With PBEsol on HSE06 geometries, we obtain for N on O's site next to N on O's site in bixbyite In2O3 [Ia-3] (charge +1, spin 1/2, about C2 symmetry, nucleus: In with 5 O at 2.11 to 2.24 Å and 1 N at 2.30 Å, 2.3 Å from the atom with the most spin, mean of 2 alike) a quadrupole coupling eQVzz/h of ¹¹⁵In of -110 MHz and a net spin on the atom (in its Voronoi cell) of 0.004 electrons.